Crystal, Symmetry, Theory, Result
FeNi11Al4, I4/mmm, r2SCAN, density ρ 7.57 g/cc; decomposition energy (negative if stable) 9 meV per atom; cohesive energy 4.80 eV atom⁻¹; Fermi-level density of states 0.48 per eV per atom
ZnAg2Ba2O2Se2, Cmce, r2SCAN, density ρ 6.68 g/cc; decomposition energy (negative if stable) 21 meV per atom; cohesive energy 4.06 eV atom⁻¹
AlPt4Ti4Ge3, P-43m, r2SCAN, density ρ 9.54 g/cc; decomposition energy (negative if stable) 35 meV per atom; cohesive energy 5.67 eV atom⁻¹; Fermi-level density of states 0.77 per eV per atom
Ni16Nb6Ge3As4, I4/mmm, r2SCAN, density ρ 9.14 g/cc; decomposition energy (negative if stable) 49 meV per atom; cohesive energy 5.06 eV atom⁻¹; Fermi-level density of states 0.79 per eV per atom
CuLaTe2, Pnma, r2SCAN+rVV10, density ρ 6.64 g/cc; decomposition energy (negative if stable) 61 meV per atom; cohesive energy 4.51 eV atom⁻¹
Pd3Ta2, Pmmm, r2SCAN, density ρ 14.23 g/cc; decomposition energy (negative if stable) 18 meV per atom; cohesive energy 6.05 eV atom⁻¹; Fermi-level density of states 0.55 per eV per atom
Bi2Ba2O7, Imma, r2SCAN+rVV10, density ρ 7.48 g/cc; decomposition energy (negative if stable) -11 meV per atom; cohesive energy 4.58 eV atom⁻¹
Ni6Y5, Cmmm, r2SCAN, density ρ 6.23 g/cc; decomposition energy (negative if stable) 3 meV per atom; cohesive energy 4.77 eV atom⁻¹; Fermi-level density of states 0.70 per eV per atom